When an O atom (bonded to 1 In, 1 Ga and 1 Zn; 3.11 Å from the defect) at an O vacancy holding two H (charge +2; as one H on metal and a hydroxyl; the missing O was bonded to 3 In; nearest metals In at 2.0 Å, In at 2.1 Å, In at 2.3 Å, Zn at 3.1 Å and In at 3.2 Å) in glassy InGaZnO4 is calculated with HSE06 on r2SCAN geometries (remark: such values missed their lab check; a learned potential made the glass), the quadrupole coupling C_Q of ¹⁷O is 4.72 MHz.